r2SCAN predicts that the As interstitial in c-BN (q = +3) has an As–N distance to the 3 nearest N neighbors of 1.79 angstrom, a force constant k of the As–N stretch (3 nearest N atoms) of 21.7 eV/Å², a d(As–N) for the 4th nearest N atom of 1.87 angstrom, a bond-stretching force constant k between As and its 4th closest N atom of 11.1 eV/Å², a distance between As and its nearest B neighbour of 1.99 angstrom and a radial force constant of the shortest As–B pair of 12.6 eV/Å².